half-Heusler VRuSb was studied in r2SCAN (remark: signs depend on the cell's orientation), where its Pockels coefficient (r41) equals -1.13 pm/V.
ordered MgTe0.75S0.25 (space group Pmm2) was studied in r2SCAN and r2SCAN+rVV10 (remark: signs depend on the cell's orientation), where its Pockels coefficient (r13) equals -0.88 pm/V, its Pockels coefficient (r51) equals -0.76 pm/V, its Pockels coefficient (r42) equals 0.64 pm/V, its Pockels coefficient (r23) equals 0.47 pm/V and its Pockels coefficient (r33) equals -0.12 pm/V.